{"formula": "VN", "sg": "P-6m2", "case": "dissolved Au, rich limits set by the pure elements or spontaneous vacancies, ignoring other compounds", "xc": "RPBE on r2SCAN geometries", "remark": "the same calculation in r2SCAN missed its lab check; this route is in doubt", "equilibrium activation energy of diffusion by V vacancies, from its most stable site (V-rich) [eV]": 6.24, "equilibrium activation energy of diffusion by N vacancies, from its most stable site (V-rich) [eV]": 4.79, "equilibrium activation energy of diffusion by V vacancies, from its most stable site (N-rich) [eV]": 4.29, "equilibrium activation energy of diffusion by N vacancies, from its most stable site (N-rich) [eV]": 10.63}
{"formula": "divanadium nitride", "sg": "P3̄1m", "case": "beryllium impurity atoms dissolved, rich limits set by the pure elements or spontaneous vacancies, ignoring other compounds", "xc": "RPBE on r2SCAN geometries", "remark": "the same calculation in r2SCAN missed its lab check; this route is in doubt", "equilibrium activation energy of diffusion by V vacancies, from its most stable site (V-rich) [eV]": 4.89, "equilibrium activation energy of diffusion by V vacancies, from its most stable site (N-rich) [eV]": 3.33}